Simulation summary

[DFT-PBEsol] cadmium mercury zinc sulfide Cd3HgZn3S7 (R3m, rhombohedral): minimum optical phonon frequency ω_min at the Γ point (imaginary modes negative) = 20.39 cm⁻¹
[DFT-HSE06] Li2InRhO4 (P2/m): minimum optical phonon frequency ω_min at the Γ point (imaginary modes negative) = -81.74 cm⁻¹
[optB88-vdW] ordered BBr0.5I2.5 (Pm, monoclinic), at 6 GPa: minimum optical phonon frequency ω_min at the Γ point (imaginary modes negative) = 53.94 cm⁻¹
[PET-OMat-S (machine-learned potential)] LiTiPtTl intermetallic (F-43m, cubic): minimum optical phonon frequency ω_min at the Γ point (imaginary modes negative) = 133.7 cm⁻¹, orientation-averaged phonon thermal conductivity at 300 K = 3.860 W/mK, mean κ_lat of the monoisotopic crystal at T = 300 K = 3.881 W/mK
[DFT-PBEsol] ordered HgS0.8Te0.2 (I-4, tetragonal): minimum optical phonon frequency ω_min at the Γ point (imaginary modes negative) = 24.70 cm⁻¹, orientation-averaged phonon thermal conductivity at 300 K = 0.829 W/mK, lattice thermal conductivity perpendicular to the c axis at 300 K = 0.845 W/mK, c-axis lattice thermal conductivity at 300 K = 0.797 W/mK, mean κ_lat of the monoisotopic crystal at T = 300 K = 0.830 W/mK
[MACE-MPA-0 (machine-learned potential)] MnFe2Co3 intermetallic (P4/mmm, tetragonal), -1.2% biaxial strain in the (110) plane: minimum optical phonon frequency ω_min at the Γ point (imaginary modes negative) = 142.7 cm⁻¹
[DFT-PBEsol] cadmium zinc sulfide CdZn2S3 (P3m1, trigonal), +0.8% biaxial strain in the (11-20) plane: minimum optical phonon frequency ω_min at the Γ point (imaginary modes negative) = 47.37 cm⁻¹, orientation-averaged phonon thermal conductivity at 300 K = 10.32 W/mK, lattice thermal conductivity perpendicular to the c axis at 300 K = 10.77 W/mK, c-axis lattice thermal conductivity at 300 K = 9.414 W/mK, mean κ_lat of the monoisotopic crystal at T = 300 K = 10.87 W/mK
[DFT-r2SCAN] zirconium oxide ZrO2 (P4_2/nmc, tetragonal), +2% uniaxial strain along [100]: minimum optical phonon frequency ω_min at the Γ point (imaginary modes negative) = 18.59 cm⁻¹
[DFT-PBEsol] MgHg3Se3Te (Pmm2, orthorhombic): minimum optical phonon frequency ω_min at the Γ point (imaginary modes negative) = 15.38 cm⁻¹
[DFT-r2SCAN] hexagonal SrAl2O4 (P6_322, hexagonal), on the lattice of BaAl2O4: minimum optical phonon frequency ω_min at the Γ point (imaginary modes negative) = -98.52 cm⁻¹
[DFT-r2SCAN] HfIrCu intermetallic (Cmcm, orthorhombic): minimum optical phonon frequency ω_min at the Γ point (imaginary modes negative) = 86.43 cm⁻¹
[DFT-PBEsol] NiPdAg4 intermetallic (Pmmm, orthorhombic), on the lattice of PtPdAg4: minimum optical phonon frequency ω_min at the Γ point (imaginary modes negative) = 47.72 cm⁻¹
[DFT-PBEsol] HfTi2Al4 intermetallic (I4/mmm, tetragonal): minimum optical phonon frequency ω_min at the Γ point (imaginary modes negative) = 99.46 cm⁻¹, ρ_ab (phonon-limited, 300 K) = 42.55 μΩ·cm, c-axis ρ_e-ph at 300 K = 20.86 μΩ·cm, electron-phonon coupling constant λ = 0.381, mean free path of electrons at 300 K = 4.409 nm
[DFT-PBEsol] cadmium gallium bismuth sulfide CdGa4Bi4S (R3m, rhombohedral): minimum optical phonon frequency ω_min at the Γ point (imaginary modes negative) = 21.48 cm⁻¹
[DFT-PBEsol] iron nickel telluride FeNi2Te4 (C2/m, monoclinic): minimum optical phonon frequency ω_min at the Γ point (imaginary modes negative) = 57.78 cm⁻¹
[DFT-HSE06] SrZn2GaSi (I4mm), +1.6% uniaxial strain along [100]: minimum optical phonon frequency ω_min at the Γ point (imaginary modes negative) = 82.97 cm⁻¹
[DFT-HSE06] LaMnSbO6 (P312), -3% biaxial strain in the (10-10) plane: minimum optical phonon frequency ω_min at the Γ point (imaginary modes negative) = 116.3 cm⁻¹
[DFT-HSE06] MnGa2S4 (I-4), +3% biaxial strain in the (001) plane, other dimensions held: minimum optical phonon frequency ω_min at the Γ point (imaginary modes negative) = 106.0 cm⁻¹
[DFT-HSE06] scandium gold copper boride Sc2Au4Cu2B (I4/mmm, tetragonal): minimum optical phonon frequency ω_min at the Γ point (imaginary modes negative) = -37.72 cm⁻¹
[DFT-r2SCAN] CuAl3As2Te2 (P-4m2, tetragonal): minimum optical phonon frequency ω_min at the Γ point (imaginary modes negative) = 54.33 cm⁻¹
[DFT-PBEsol] SnPb4S2Te3 (Cm, monoclinic): minimum optical phonon frequency ω_min at the Γ point (imaginary modes negative) = 24.54 cm⁻¹
[DFT-HSE06] calcium magnesium palladium oxide CaMgPd2O6 (Amm2, orthorhombic): minimum optical phonon frequency ω_min at the Γ point (imaginary modes negative) = 126.5 cm⁻¹
[rVV10] SnSb2S2Te2 (R3m, rhombohedral), +2.4% uniaxial strain along [1-100], other dimensions held: minimum optical phonon frequency ω_min at the Γ point (imaginary modes negative) = 24.81 cm⁻¹
[DFT-PBEsol] Li2Ba2SbBi (P-6m2, hexagonal): minimum optical phonon frequency ω_min at the Γ point (imaginary modes negative) = 56.95 cm⁻¹
[DFT-PBEsol] copper silicide Cu5Si (P-62m, hexagonal), -2% uniaxial strain along [11-20]: minimum optical phonon frequency ω_min at the Γ point (imaginary modes negative) = 113.5 cm⁻¹
[DFT-PBEsol] NaBrF2 (P6_3/mmc, hexagonal): minimum optical phonon frequency ω_min at the Γ point (imaginary modes negative) = -32.55 cm⁻¹, average ε_∞ = 2.439, long-wavelength index of refraction (isotropic average) = 1.562
[HSEsol] NiSn intermetallic (P6_3/mmc, hexagonal), -0.75% uniaxial strain along [0001]: minimum optical phonon frequency ω_min at the Γ point (imaginary modes negative) = 142.3 cm⁻¹
[DFT-HSE06] Zn3Ga (I4/mmm): minimum optical phonon frequency ω_min at the Γ point (imaginary modes negative) = 93.16 cm⁻¹
[DFT-PBEsol] rubidium gold iodide Rb5AuI4 (I4/mmm, tetragonal), on the lattice of Cs5AuI4: minimum optical phonon frequency ω_min at the Γ point (imaginary modes negative) = 14.93 cm⁻¹, average ε_∞ = 2.789, long-wavelength index of refraction (isotropic average) = 1.670, birefringence Δn (n_e − n_o) = -0.003
[MACE-MPA-0 (machine-learned potential)] TaNbPd2 (P4/mmm): minimum optical phonon frequency ω_min at the Γ point (imaginary modes negative) = 103.4 cm⁻¹
[r²SCAN+rVV10] PbSO (P21212): minimum optical phonon frequency ω_min at the Γ point (imaginary modes negative) = 22.87 cm⁻¹
[DFT-r2SCAN] CuPbAsO4 (P-1), +1.5% biaxial strain in the (001) plane: minimum optical phonon frequency ω_min at the Γ point (imaginary modes negative) = 46.47 cm⁻¹, average ε_∞ = 4.253, long-wavelength index of refraction (isotropic average) = 2.062